## W substituting for Cu at the (112)[1-10] symmetric tilt grain boundary in θ-CuAl2, substituting for Cu 1.5 Å from the boundary plane, one solute atom per 0.83 nm²
r²SCAN results
remark: not checked against measurements
impurity segregation energy with respect to a substitutional lattice site in bulk CuAl2 (negative if bound): -0.83 eV